Calculated properties

Within r²SCAN, SrRh$_2$Sn (No. 194) is found to have a states at the Fermi level of 0.34 per eV per atom. Mg$_2$ZrTa$_3$N$_6$ (No. 12) was studied in r²SCAN, where its states at the Fermi level equals 0.26 per eV per atom. Within r²SCAN+rVV10, La$_4$BiSeS$_2$ (No. 10) is found to have a states at the Fermi level of 0.45 per eV per atom. Within r²SCAN, Mg$_2$Co (No. 140) is found to have a states at the Fermi level of 0.40 per eV per atom.